Simulation summary

(001)-oriented polar orthorhombic Hf0.5Zr0.5O2 (space group Pca2_1) between short-circuited (110)-oriented tungsten electrodes, 8 cation planes thick, ordered alloy, bcc W strained to fit the film, abrupt single-domain model, polarization counted from cubic fluorite, with 1/2 O removed for each outermost cation at its top interface, polarized toward the top interface; RPBE on r²SCAN+rVV10 geometries (remark: not checked against measurements; includes any change in the interface's reconstruction); energy change from the stoichiometric interface (relative to O2 at 0 K, uncorrected) 4.02 eV per O removed
(001)-oriented polar orthorhombic Hf0.5Zr0.5O2 (space group Pca2_1) between short-circuited titanium-terminated TiN(111) electrodes, 8 cation planes thick, ordered alloy, rock-salt TiN strained to fit the film, abrupt single-domain model, polarization counted from cubic fluorite, with 1 O removed for each outermost cation at its top interface, polarized toward the top interface; RPBE on r²SCAN+rVV10 geometries (remark: not checked against measurements; an energy is sensitive to spin; the reference film became distorted at an interface; includes any change in the interface's reconstruction); energy change from the stoichiometric interface (relative to O2 at 0 K, uncorrected) 4.74 eV per O removed
(001)-oriented polar orthorhombic Hf0.5Zr0.5O2 (space group Pca2_1) between short-circuited (110)-oriented molybdenum electrodes, 8 cation planes thick, ordered alloy, bcc Mo strained to fit the film, abrupt single-domain model, polarization counted from cubic fluorite, with 1 O removed for each outermost cation at its top interface, polarized toward the top interface; RPBE on r²SCAN+rVV10 geometries (remark: not checked against measurements; includes any change in the interface's reconstruction); energy change from the stoichiometric interface (relative to O2 at 0 K, uncorrected) 3.97 eV per O removed